First-principles data

Q: What does r2SCAN give for YZrCu4 [P4/mmm]?
A: The ρλ along the worst axis is 61.5 ×10⁻¹⁶ Ω m².

Task: estimate the r2SCAN+U+rVV10 result for Fe2PoCl8 [C2/m].
Answer: electron band mass 1.60 mₑ

Q: What does HSE06 give for RbCuAuCl6 (rubidium copper gold chloride) [P1]?
A: The theoretical minimum direct band gap is 2.66 eV and the theoretical band gap including spin-orbit coupling is 2.62 eV.

Task: estimate the r2SCAN+rVV10 result for Y5BiSe5 (yttrium bismuth selenide) [C2/m].
Answer: elastic tensor component C44 25.5 GPa, elastic tensor component C55 53.1 GPa, elastic tensor component C66 25.8 GPa, elastic tensor component C15 -15.5 GPa, elastic tensor component C25 0.7 GPa and elastic tensor component C35 21.0 GPa

Q: What does r2SCAN give for Mn2Pd3Ge (manganese palladium germanide) [C2/m]?
A: The plasma energy is 2.64 eV, the v_F,rms is 2.93 ×10⁵ m/s, the interconnect figure of merit ρλ is 22.4 ×10⁻¹⁶ Ω m², the smallest intraband plasma frequency is 2.09 eV, the Drude plasma energy (maximum over directions) is 3.00 eV and the figure of merit ρλ along the optimal transport axis is 17.5 ×10⁻¹⁶ Ω m².

Task: estimate the r2SCAN+rVV10 result for BeBrCl [Ima2].
Answer: bulk modulus B_0 12 GPa

Task: estimate the r2SCAN result for Pd3PtIn2 [Cmmm].
Answer: plasma energy 4.80 eV, v_F,rms 6.90 ×10⁵ m/s, interconnect figure of merit ρλ 15.5 ×10⁻¹⁶ Ω m², smallest intraband plasma frequency 4.15 eV, Drude plasma energy (maximum over directions) 5.70 eV and figure of merit ρλ along the optimal transport axis 11.7 ×10⁻¹⁶ Ω m²

Task: estimate the r2SCAN result for 119Sn Mössbauer spectroscopy of CsRb2Sn2F7 (cesium rubidium tin fluoride) [C2/m].
Answer: Sn isomer shift relative to CaSnO3 or SnO2 3.19 mm/s, ΔE_Q(Sn) 2.01 mm/s, principal component of the electric field gradient at the tin site -24.2 ×10²¹ V/m² and quadrupole asymmetry parameter for tin 0.07

Task: estimate the r2SCAN result for the Hf-Nb-Pt compound Hf2NbPt [P4/mmm].
Answer: 400–700 nm absorption cross section per volume of a sphere in water in the small-particle limit 17 μm²/μm³ and 700–1350 nm absorption cross section per volume of a sphere in water in the small-particle limit 4.4 μm²/μm³

Q: What does r2SCAN give for the La-Mg-Ag compound La2Mg6Ag [C2/m]?
A: The CIE L* is 83, the colour parameter a* is -2, the CIE b* is 9 and the chroma (C*_ab) is 9.

Task: estimate the r2SCAN result for CaZr4N6 (calcium zirconium nitride) [Cmcm].
Answer: ⟨V_Bader⟩(Ca) 11.9 Å^3, ⟨V_Bader⟩(Zr) 10.9 Å^3 and ⟨V_Bader⟩(N) 14.6 Å^3

Q: What does r2SCAN+rVV10 give for K(H2)(SH) [Pmc21]?
A: The principal component of the electric field gradient at the potassium site is 3.85 ×10²¹ V/m², the quadrupole asymmetry parameter for potassium is 0.26, the magnitude of the K quadrupole coupling constant is 5.61 MHz, the K NQR frequency ν_NQR (highest line) is 2.84 MHz, the principal component of the electric field gradient at the sulfur site is 17.4 ×10²¹ V/m² and the quadrupole asymmetry parameter for sulfur is 0.04.

Task: estimate the r2SCAN result for the Yb-Cu-Ga compound YbCu4Ga8 [I4/mmm].
Answer: Ga 4s orbital occupancy per atom 1.1, centroid of the occupied Ga 4s PDOS (E_F = 0) -6.79 eV, Ga 4p orbital occupancy per atom 2.2 and centroid of the occupied Ga 4p PDOS (E_F = 0) -4.44 eV

Task: estimate the r2SCAN shifted to the HSE06 gap + SOC result for TlMgVO4 (thallium magnesium vanadium oxide) [F-43m].
Answer: n(0) 1.81, electronic dielectric constant 3.26, real refractive index (589 nm) 1.86, reciprocal dispersive power 23, direct-transition absorption onset at α = 1 × 10⁴ cm⁻¹ 4.44 eV and theoretical absorption onset relative to the band gap 0.00 eV

Q: What does r2SCAN give for the Gd-Co-Ni compound Gd3CoNi [C2/m]?
A: The elastic tensor component C11 is 89.8 GPa, the elastic tensor component C12 is 43.7 GPa, the elastic tensor component C13 is 33.1 GPa, the elastic tensor component C22 is 70.7 GPa, the elastic tensor component C23 is 33.3 GPa and the elastic tensor component C33 is 82.3 GPa.

Q: What does r2SCAN give for hafnium metal (Hf) [Fmm2]?
A: The magnetisation μ_0M is 0.074 T and the spin polarization at the Fermi level is 9 %.

Task: estimate the r2SCAN result for CuBSe2 [C2/m].
Answer: ΔE_f -0.13 eV per atom

Task: estimate the r2SCAN+rVV10 shifted to the HSE06 gap result for CsLiLa2S4 (cesium lithium lanthanum sulfide) [Cmcm].
Answer: direct-transition absorption onset at α = 1 × 10⁴ cm⁻¹ 3.35 eV, theoretical absorption onset relative to the band gap 0.51 eV, direct-transition absorption onset at α = 10 × 10⁴ cm⁻¹ 3.65 eV, direct absorption coefficient at 589 nm 0.00 per μm and ideal solar cell efficiency η (thickness L = 0.5 μm, direct absorption) 2.0 %

Task: estimate the r2SCAN+rVV10 result for Rb4Ge(P2S6)2 [C2/c].
Answer: shear modulus of elasticity 7.3 GPa, elastic modulus (E) 18.8 GPa, Poisson coefficient 0.29, D_calc 2.72 g/cm^3, bulk modulus 14.2 GPa and elastic anisotropy index Aᵁ 0.92
As measured, Rb4Ge(P2S6)2 (monoclinic) has a density of 2.669 g/cm³ (X-ray diffraction).

Task: estimate the r2SCAN result for HfZrPt2Sn2 [Pm].
Answer: average Bader charge of Hf 1.81 e, average Bader charge of Zr 1.75 e, average Bader charge of Pt -1.96 e and average Bader charge of Sn 0.18 e

Q: What does r2SCAN+rVV10 give for Ba3Pd2Sb3 (barium palladium antimonide) [Cmcm]?
A: The average volume per atom is 30.4 Å³ per atom.

Task: estimate the r2SCAN result for TaFeB4 [P6/mmm].
Answer: principal component of the electric field gradient at the boron site 0.60 ×10²¹ V/m², quadrupole asymmetry parameter for boron 0.14, magnitude of the B quadrupole coupling constant 0.590 MHz and B NQR frequency ν_NQR (highest line) 0.296 MHz

Task: estimate the r2SCAN result for Ca4ScNb3N8 (calcium scandium niobium nitride) [R-3m].
Answer: real part ε_1 of the complex permittivity for 633 nm light 5.8 and imaginary part of the dielectric function at 633 nm 0.58

Q: What does r2SCAN give for ScHfNi4 [F-43m]?
A: The unscreened intraband plasma energy is 3.57 eV, the position of the lowest plasmon resonance is 14.97 eV, the plasmonic figure of merit −ε′/ε″ at 633 nm is 0.80, the solar absorptivity of the opaque material is 34 %, the daylight transmittance of a 10 nm film is 21 % and the mean ε2 over 800–2500 nm (interband only, no Drude term) is 54.